| Crystal | Method | Remark | Result |
|---|---|---|---|
| face-centered cubic Pt(110) on orthorhombic Ge2ON2(110) | r2SCAN+rVV10 | this method failed a lab check: work of separation | work of separation 2.17 J/m² |
| P63mc ZnO(11-20) on Cmcm Ta3N5(001), fit 2 | r2SCAN+rVV10 | - | work of separation 1.59 J/m²; shortest distance across 1.97 Å; interface dipole 0.489 eV |
| P42/mnm MgF2(100) on Pbam PbZrO3(011) | r2SCAN+rVV10 | - | work of separation 0.947 J/m²; shortest distance across 2.01 Å; interface dipole 0.982 eV |
| W(110) on N-ended Ta2N(11−21) (ε-Fe2N structure) | r2SCAN+rVV10 | - | work of separation 3.91 J/m²; work of adhesion (at most twice the metal's surface energy) 3.91 J/m²; contact angle 90.0 degrees; spacing 1.39 Å |
| tetragonal ZnSnP2(110) on B3 BeTe(110) | r2SCAN+rVV10 | - | work of separation 1.53 J/m²; shortest distance across 2.12 Å; interface dipole 0.117 eV |
| InSe(0001) [P6_3/mmc] on monoclinic V2O5(001) | r2SCAN+rVV10 | - | work of separation 0.234 J/m²; shortest distance across 2.99 Å; interface dipole -1.71 eV |
| trigonal Li2ZrF6(10-10) on tetragonal AgTaF6(102) | r2SCAN+rVV10 | - | work of separation 0.390 J/m²; shortest distance across 2.02 Å; interface dipole -0.936 eV |
| F-43m HoNiSb(110) on Fm-3m SrS(100) | r2SCAN+rVV10 | - | work of separation 0.856 J/m²; shortest distance across 2.79 Å; interface dipole 1.05 eV |
| cubic MgAl2O4(110) on cubic PbTiO3(110), fit 2 | r2SCAN+rVV10 | - | work of separation 2.88 J/m²; shortest distance across 1.84 Å; interface dipole 0.478 eV |
| P4/mbm Hf3Ge2(110) on F-43m AlSb(110) | r2SCAN+rVV10 | this method failed a lab check: work of separation | work of separation 2.17 J/m² |
| orthorhombic LaRhO3(001) on α-Ge3N4(10-10) | r2SCAN+rVV10 | - | work of separation 1.92 J/m²; shortest distance across 1.81 Å; interface dipole -2.09 eV |
| Fm-3m TaC(100) on I4/mmm WSi2(001) | r2SCAN+rVV10 | - | work of separation 3.81 J/m²; shortest distance across 1.87 Å; contact potential -0.895 eV |
| cubic TiN(100) on hexagonal K3Sb(10-10), fit 4 | r2SCAN+rVV10 | this method failed a lab check: work of separation | work of separation 0.273 J/m² |
| rhombohedral NaN3(01-12) on monoclinic LuNbO4(010) | r2SCAN+rVV10 | - | work of separation 0.604 J/m²; shortest distance across 2.28 Å; interface dipole -1.34 eV |
| 3C-Ag(111) on tetragonal TiAl(101) | r2SCAN+rVV10 | - | work of separation 2.83 J/m²; shortest distance across 2.78 Å; contact potential 0.208 eV |
| Ni(001) deposited on baddeleyite-type HfO2(−111) | r2SCAN+rVV10 | this method failed a lab check: a work of adhesion's change between two substrates | work of separation 1.67 J/m²; work of adhesion (at most twice the metal's surface energy) 1.67 J/m²; contact angle 115 degrees |